Computed values

Formula & Symmetry & Functional & Result \\
\hline
BaSr7Mn3Ti5O24 & #8 & r2SCAN+U & shortest Mn–O bond length 1.90 Å; shortest Ti–O bond length 1.92 Å; shortest Sr–O bond length 2.66 Å; shortest Ba–O bond length 2.77 Å \\
yttrium ruthenium rhodium carbide YRu2RhC & #123 & r2SCAN & shortest Rh–C bond length 2.06 Å; shortest Ru–C bond length 2.07 Å; shortest Y–Ru bond length 2.92 Å \\
iridium indium silicide Ir2InSi2 & #139 & r2SCAN & shortest Ir–Si bond length 2.38 Å; shortest Ir–In bond length 2.98 Å \\
C4H6N6O6 & #2 & r2SCAN+rVV10 & shortest H–O bond length 0.97 Å; shortest H–N bond length 1.05 Å; shortest O–N bond length 1.22 Å; shortest C–N bond length 1.33 Å \\
rubidium lithium gadolinium sulfide Rb2Li4Gd4S9 & #12 & r2SCAN & shortest Li–S bond length 2.38 Å; shortest Gd–S bond length 2.72 Å; shortest Rb–S bond length 3.34 Å \\
Ga-Al compound GaAl2 & #70 & r2SCAN & shortest Ga–Al bond length 2.78 Å \\
La-Ru-Pt-Al compound La2RuPt3Al4 & #115 & r2SCAN & shortest Pt–Al bond length 2.49 Å; shortest Ru–Al bond length 2.49 Å; shortest La–Ru bond length 3.27 Å \\
lanthanum nickel bismuth antimonide La4Ni4Bi3Sb5 & #115 & r2SCAN+rVV10 & shortest Ni–Sb bond length 2.55 Å; distance between nearest bismuth atoms 3.15 Å; shortest Bi–Sb bond length 3.15 Å; shortest La–Ni bond length 3.22 Å \\
rubidium platinum oxide RbPtO2 & #63 & r2SCAN & shortest Pt–O bond length 1.97 Å; shortest Rb–O bond length 2.83 Å \\
SrRh2B2N & #139 & r2SCAN & shortest B–N bond length 1.43 Å; shortest Rh–B bond length 2.22 Å; shortest Sr–N bond length 2.72 Å \\
rubidium titanium bromide RbTiBr5 & #44 & r2SCAN+rVV10 & shortest Ti–Br bond length 2.36 Å; shortest Rb–Br bond length 3.38 Å \\
strontium palladium antimonide SrPd2Sb & #62 & r2SCAN & shortest Pd–Sb bond length 2.67 Å; shortest Sr–Pd bond length 3.12 Å \\
ordered LaAuSn0.5Ge0.5 & #156 & r2SCAN & shortest Au–Ge bond length 2.69 Å; shortest Au–Sn bond length 2.70 Å; shortest La–Ge bond length 3.20 Å; shortest La–Au bond length 3.24 Å \\
ordered Zr0.5Ti1.5CSe & #156 & r2SCAN & shortest Ti–C bond length 2.19 Å; shortest Zr–C bond length 2.30 Å; shortest Ti–Se bond length 2.63 Å \\
potassium lanthanum cerium sulfide K3La2CeS6 & #12 & r2SCAN+rVV10 & shortest Ce–S bond length 2.88 Å; shortest La–S bond length 2.90 Å; shortest K–S bond length 3.22 Å \\
rubidium iron bromide RbFeBr3 & #2 & r2SCAN+U+rVV10 & shortest Fe–Br bond length 2.43 Å; shortest Rb–Br bond length 3.40 Å \\
tantalum cobalt germanide Ta4CoGe & #124 & r2SCAN & distance between nearest cobalt atoms 2.51 Å; distance between nearest germanium atoms 2.51 Å; shortest Ta–Co bond length 2.56 Å \\
Ca-Au-Sn compound CaAu3Sn2 & #12 & r2SCAN & shortest Au–Sn bond length 2.69 Å; shortest Ca–Au bond length 3.18 Å \\
Co2OF3 & Imma & r2SCAN+U & shortest Co–O bond length 1.74 Å; shortest Co–F bond length 1.98 Å \\
Mg-Pd-Sn compound Mg5Pd2Sn4 & #55 & r2SCAN & shortest Mg–Pd bond length 2.72 Å; shortest Pd–Sn bond length 2.75 Å; shortest Mg–Sn bond length 3.02 Å \\
YAlSe3 & Pm & r2SCAN+rVV10 & shortest Al–Se bond length 2.35 Å; shortest Y–Se bond length 2.80 Å \\
calcium iridium indium germanide Ca2Ir2InGe3 & #8 & r2SCAN & shortest Ir–Ge bond length 2.50 Å; shortest Ir–In bond length 2.74 Å; shortest Ca–Ir bond length 2.93 Å \\
K3Er2SbTe6 & #12 & r2SCAN+rVV10 & shortest Er–Te bond length 3.07 Å; shortest Sb–Te bond length 3.08 Å; shortest K–Te bond length 3.48 Å \\
Ti-Pd-Au compound TiPd2Au4 & #12 & r2SCAN & shortest Ti–Pd bond length 2.76 Å; distance between nearest gold atoms 2.77 Å; shortest Pd–Au bond length 2.81 Å \\
niobium vanadium zinc carbide Nb2V4Zn3C3 & #15 & r2SCAN & shortest V–C bond length 1.97 Å; shortest Nb–C bond length 2.21 Å; distance between nearest zinc atoms 2.57 Å \\
Ba3NpP2N6 & #164 & r2SCAN & shortest P–N bond length 1.69 Å; shortest Np–N bond length 2.22 Å; shortest Ba–N bond length 2.89 Å \\
V-Ni-Pt compound VNiPt4 & #12 & r2SCAN & distance between nearest platinum atoms 2.66 Å; shortest Ni–Pt bond length 2.67 Å; shortest V–Pt bond length 2.67 Å \\
TaNi12Si3 & P4/mmm & r2SCAN & shortest Ni–Si bond length 2.42 Å; distance between nearest nickel atoms 2.45 Å; shortest Ta–Ni bond length 2.49 Å \\
CrPaAsO6 & #163 & r2SCAN+U & shortest Cr–O bond length 2.00 Å; shortest As–O bond length 2.02 Å; shortest Pa–O bond length 2.17 Å \\
La-Ag-Au compound La2AgAu2 & #127 & r2SCAN & distance between nearest gold atoms 2.93 Å; shortest La–Au bond length 3.03 Å; shortest Ag–Au bond length 3.17 Å \\
V-Cr-Ru compound V4CrRu3 & #47 & r2SCAN & shortest V–Cr bond length 2.52 Å; shortest V–Ru bond length 2.56 Å \\
europium(III) vanadate & #88 & r2SCAN & shortest V–O bond length 1.72 Å; shortest Eu–O bond length 2.41 Å \\